First-principles data

Q: What does LDA give for SrMnCoP₂ in I4̄m2, #119 (on the lattice of SrMnIrP2)?
A: The density of states within about 0.2 eV of the Fermi level is 0.485 states/eV per atom.

Q: What does GGA-PBEsol give for Nb4CuGa in I422?
A: The density of states within about 0.2 eV of the Fermi level is 0.795 states/eV per atom.

Task: estimate the LDA result for Mo₂CuRuNi₂Ga₂ in C222, #21.
Answer: density of states within about 0.2 eV of the Fermi level 0.788 states/eV per atom

Q: What does GGA-PBEsol give for PtIr2Cu in P4/mmm (remark: doubtful)?
A: The density of states within about 0.2 eV of the Fermi level is 1.201 states/eV per atom and the mean Fermi velocity is 3.574 10⁵ m/s.

Q: What does optB88-vdW give for HfNb3Sn2 in Amm2?
A: The density of states within about 0.2 eV of the Fermi level is 0.706 states/eV per atom.

Task: estimate the r²SCAN result for In₃PTe₂ in I4/mmm, #139 (remark: doubtful: it relaxed to a cell whose proportions differ from the given one's by over 8%).
Answer: density of states within about 0.2 eV of the Fermi level 0.249 states/eV per atom

Task: estimate the WC result for Hf₂Ti₂CN in Pm, #6.
Answer: density of states within about 0.2 eV of the Fermi level 0.561 states/eV per atom

Q: What does HSE06 give for SnSi4Ge2C in Pm?
A: The density of states within about 0.2 eV of the Fermi level is 0.066 states/eV per atom.